Computed values

Ca3Zn2In2 (space group Cmmm) / r²SCAN / resistivity times mean free path along worst axis: 22.8 ×10⁻¹⁶ Ω m²
tetragonal YPdBC (space group P4/nmm) / r²SCAN / resistivity times mean free path along worst axis: 22.2 ×10⁻¹⁶ Ω m²
SrCa3Ni (space group P-1) / r2SCAN+rVV10 / resistivity times mean free path along worst axis: 34.2 ×10⁻¹⁶ Ω m² / spin polarisation of current: -1 %
tetragonal Fe₁₅ZnAl₄ (space group P4/mmm) / r²SCAN / resistivity times mean free path along worst axis: 21.3 ×10⁻¹⁶ Ω m² / spin polarisation of current: 32 %